Relaxed structures from a DFT study of Sr on Hf's site in HfO2 (Pca21)

They can include metastable forms and reference structures, such as a clean host or a free molecule. Learned potentials proposed many of the starting structures, and made any amorphous part.

A periodic cell (Hf47O96Sr, charge -1, net moment 1 μB), relaxed in HSE06:
144
Lattice="-5.2461 -10.0602 5.0588 -5.2461 5.0301 -10.1176 5.2461 -5.0301 -10.1176" pbc="T T T"
Hf -0.165 -1.173 -17.692
O -1.335 -4.818 -16.45
O -1.396 0.2 -16.435
O -0.704 -2.156 -15.884
Hf -2.445 -6.165 -15.183
Hf 0.18 -3.856 -15.183
Hf -2.454 -1.152 -15.163
O -3.849 -5.241 -13.872
O -1.233 -4.845 -13.919
O -3.848 -0.178 -13.907
O -1.225 0.21 -13.901
O -1.918 -7.207 -13.365
O -4.538 -2.865 -13.351
O -1.94 -2.155 -13.35
O -4.537 -7.933 -13.293
O 0.635 -2.91 -13.343
Hf 2.428 -3.869 -12.659
Hf -2.772 -8.894 -12.623
Hf -5.41 -6.214 -12.647
Hf -0.182 -6.212 -12.639
Hf -2.796 -3.863 -12.636
Hf -0.171 -1.181 -12.643
Hf -2.789 1.174 -12.643
O -4.022 -10.251 -11.374
O -1.38 -9.901 -11.418
O -4.024 -5.231 -11.366
O 1.208 -5.236 -11.379
O -1.405 -4.847 -11.381
O 3.853 -4.831 -11.398
O -4.025 -0.197 -11.389
O -1.406 0.182 -11.39
O 1.91 -2.857 -10.851
O -3.307 -7.908 -10.805
O -5.922 -7.186 -10.785
O -0.703 -7.205 -10.828
O -3.321 -2.873 -10.824
O -5.934 -2.166 -10.831
O -0.705 -2.17 -10.819
O -3.311 2.141 -10.82
Hf -2.452 -11.23 -10.104
Hf -5.058 -8.905 -10.104
Hf 0.169 -8.905 -10.089
Hf -2.44 -6.216 -10.094
Hf 2.793 -6.201 -10.12
Hf -5.064 -3.864 -10.116
Hf 0.181 -3.864 -10.125
Hf -2.447 -1.173 -10.125
Hf -5.073 1.17 -10.124
O -1.346 -9.752 -8.934
O 1.414 -5.221 -8.854
O -1.206 -4.836 -8.852
O -3.828 -0.193 -8.863
O -6.408 0.168 -8.859
O -1.213 0.177 -8.873
O -3.885 -10.294 -8.845
O -3.832 -5.221 -8.849
O -6.435 -4.849 -8.829
O 4.029 -4.834 -8.841
O -2.033 -12.346 -8.44
O -4.529 -7.912 -8.3
O 0.697 -7.882 -8.292
O -7.169 -7.179 -8.289
O 3.343 -7.187 -8.316
O -4.55 -2.87 -8.301
O 0.705 -2.873 -8.314
O -7.218 -2.156 -8.297
O -1.925 -2.172 -8.306
O -4.542 2.172 -8.322
O -1.936 -7.156 -8.247
Sr -0.066 -11.348 -7.563
Hf -2.758 -8.924 -7.585
Hf 2.473 -8.87 -7.572
Hf -5.379 -6.237 -7.578
Hf -0.166 -6.203 -7.57
Hf -2.786 -3.867 -7.587
Hf 2.453 -3.857 -7.571
Hf -5.402 -1.17 -7.591
Hf -0.169 -1.193 -7.62
Hf -2.807 1.174 -7.604
Hf -7.911 -3.889 -7.52
O -1.408 0.177 -6.366
O -4.031 -10.251 -6.326
O -9.221 -5.256 -6.306
O -4.017 -5.225 -6.326
O 1.211 -5.183 -6.322
O -6.603 -4.875 -6.289
O -1.405 -4.826 -6.319
O -4.007 -0.216 -6.333
O 1.378 -10.133 -6.223
O -1.438 -9.811 -6.233
O -3.338 -7.876 -5.757
O 1.904 -7.802 -5.791
O -5.948 -7.219 -5.779
O -3.324 -2.877 -5.774
O -8.598 -2.829 -5.814
O -5.972 -2.195 -5.805
O -0.699 -2.166 -5.795
O -3.354 2.167 -5.825
O -0.689 -7.172 -5.744
O 1.93 -2.873 -5.734
O -0.747 -12.267 -5.44
Hf -5.058 -8.898 -5.06
Hf 0.177 -8.894 -5.057
Hf -2.443 -6.209 -5.061
Hf -5.061 -3.861 -5.053
Hf -2.451 -1.183 -5.063
Hf 0.196 -13.937 -5.012
Hf -2.436 -11.232 -5.022
Hf -7.69 -6.229 -5.043
Hf 0.163 -3.846 -5.046
O -1.218 0.127 -3.852
O -3.845 -10.246 -3.788
O -9.066 -5.235 -3.771
O -3.837 -5.223 -3.802
O -6.454 -4.849 -3.803
O -1.213 -4.837 -3.79
O -3.854 -0.21 -3.808
O -1.21 -9.851 -3.747
O -4.544 -2.863 -3.255
O -1.913 -2.182 -3.25
O -4.542 -7.913 -3.226
O -7.151 -7.213 -3.247
O -1.924 -7.186 -3.228
O 0.71 -2.841 -3.236
O -1.978 -12.17 -3.093
Hf -2.777 -8.889 -2.524
Hf -5.403 -6.199 -2.536
Hf -0.165 -6.206 -2.534
Hf -2.798 -3.853 -2.525
Hf -0.177 -1.157 -2.513
O -4.013 -10.287 -1.278
O -4.021 -5.228 -1.284
O -1.395 -4.827 -1.271
O -1.39 -9.859 -1.236
O -3.337 -7.897 -0.717
O -5.933 -7.207 -0.715
O -3.328 -2.839 -0.744
O -0.696 -2.16 -0.714
Hf -5.118 -8.941 -0.126
Hf -2.405 -11.259 -0.014
Hf -2.438 -6.19 -0.023
O -3.711 -5.095 1.179
O -3.833 -10.258 1.29
O -4.5 -8.353 1.778

A periodic cell (Hf47O96Sr, charge -2), relaxed in HSE06:
144
Lattice="-5.2461 -10.0602 5.0588 -5.2461 5.0301 -10.1176 5.2461 -5.0301 -10.1176" pbc="T T T"
Sr -0.096 -1.236 -17.671
O -1.394 -4.83 -16.454
O -1.468 0.28 -16.331
O -0.758 -2.193 -15.548
Hf -2.449 -6.194 -15.184
Hf 0.188 -3.865 -15.14
Hf -2.448 -1.162 -15.137
O -3.837 -5.217 -13.914
O -1.223 -4.828 -13.898
O -3.855 -0.183 -13.91
O -1.214 0.204 -13.863
O -1.91 -7.18 -13.375
O -4.549 -2.866 -13.364
O -4.557 -7.875 -13.347
O 0.704 -2.903 -13.295
O -1.99 -2.106 -13.203
Hf -2.772 -8.862 -12.622
Hf -5.419 -6.2 -12.629
Hf -0.167 -6.202 -12.638
Hf -2.802 -3.856 -12.626
Hf 2.467 -3.866 -12.628
Hf -0.171 -1.187 -12.64
Hf -2.783 1.168 -12.646
O -1.345 -9.848 -11.389
O -4.042 -5.189 -11.382
O 1.219 -5.219 -11.38
O 3.862 -4.865 -11.423
O -1.402 -4.834 -11.377
O -4.008 -0.209 -11.401
O -1.388 0.2 -11.362
O -3.872 -10.119 -11.269
O -3.31 2.176 -10.874
O -3.35 -7.797 -10.844
O -5.94 -7.165 -10.802
O -0.71 -7.192 -10.831
O -3.325 -2.892 -10.784
O 1.943 -2.88 -10.806
O -5.941 -2.171 -10.836
O -0.668 -2.168 -10.795
Hf -2.456 -11.209 -10.129
Hf -5.079 -8.887 -10.106
Hf 0.173 -8.891 -10.123
Hf -2.454 -6.182 -10.105
Hf 2.799 -6.204 -10.109
Hf -5.091 -3.858 -10.098
Hf 0.182 -3.871 -10.102
Hf -2.433 -1.199 -10.133
Hf -5.055 1.145 -10.14
O -1.237 -9.878 -8.857
O 3.885 -4.699 -8.943
O -3.829 -0.359 -8.869
O -6.462 0.142 -8.882
O -3.852 -10.274 -8.807
O 1.354 -5.265 -8.847
O -3.852 -5.234 -8.849
O -6.473 -4.845 -8.846
O -1.226 -4.834 -8.843
O -1.216 0.177 -8.848
O 3.19 -7.301 -8.434
O -4.442 1.929 -8.427
O -1.927 -12.236 -8.297
O -4.545 -7.901 -8.282
O 0.626 -7.945 -8.28
O -7.166 -7.194 -8.301
O -1.943 -7.192 -8.293
O -4.569 -2.915 -8.256
O 0.715 -2.874 -8.302
O -7.164 -2.186 -8.312
O -1.904 -2.19 -8.293
Hf -0.183 -11.242 -7.582
Hf -2.799 -8.898 -7.575
Hf 2.434 -8.898 -7.599
Hf -5.42 -6.207 -7.586
Hf -0.174 -6.215 -7.585
Hf -8.053 -3.857 -7.583
Hf -2.796 -3.864 -7.583
Hf 2.471 -3.885 -7.589
Hf -5.406 -1.176 -7.599
Hf -0.163 -1.191 -7.584
Hf -2.796 1.128 -7.616
O -4.026 -10.262 -6.304
O 1.205 -10.26 -6.321
O -1.409 -9.877 -6.32
O -9.279 -5.224 -6.338
O -4.028 -5.234 -6.32
O 1.203 -5.216 -6.328
O -1.413 -4.851 -6.324
O -6.653 -4.833 -6.321
O -4.005 -0.211 -6.329
O -1.386 0.176 -6.317
O -0.705 -12.228 -5.764
O -3.321 -7.906 -5.761
O 1.905 -7.883 -5.788
O -5.929 -7.193 -5.772
O -0.709 -7.2 -5.759
O -3.315 -2.877 -5.767
O -8.58 -2.83 -5.807
O 1.893 -2.836 -5.765
O -5.944 -2.16 -5.766
O -0.709 -2.178 -5.782
O -3.36 2.195 -5.817
Hf -5.076 -8.896 -5.056
Hf 0.179 -8.889 -5.061
Hf -7.687 -6.199 -5.054
Hf -2.452 -6.206 -5.056
Hf -5.072 -3.855 -5.061
Hf 0.178 -3.859 -5.063
Hf -2.445 -1.177 -5.063
Hf 0.168 -13.929 -5.033
Hf -2.448 -11.245 -5.035
O -8.949 -5.069 -3.876
O -3.844 -10.25 -3.791
O -1.214 -9.861 -3.793
O -3.821 -5.218 -3.794
O -6.402 -4.852 -3.791
O -1.212 -4.847 -3.806
O -3.828 -0.202 -3.786
O -1.216 0.182 -3.809
O -4.544 -2.856 -3.259
O 0.707 -2.87 -3.251
O -1.913 -2.178 -3.261
O -1.945 -12.176 -3.185
O -4.54 -7.899 -3.245
O -7.166 -7.196 -3.241
O -1.924 -7.199 -3.239
Hf -2.793 -8.893 -2.528
Hf -5.407 -6.207 -2.528
Hf -0.172 -6.202 -2.537
Hf -2.795 -3.854 -2.53
Hf -0.166 -1.179 -2.532
O -4.029 -10.249 -1.271
O -1.413 -9.855 -1.256
O -4.012 -5.238 -1.267
O -1.416 -4.863 -1.29
O -3.365 -2.857 -0.762
O -3.329 -7.901 -0.718
O -5.959 -7.198 -0.715
O -0.703 -2.191 -0.736
Hf -2.455 -11.238 -0.001
Hf -5.081 -8.892 -0.007
Hf -2.449 -6.207 -0.004
O -3.845 -10.249 1.255
O -3.853 -5.238 1.254
O -4.554 -7.895 1.806
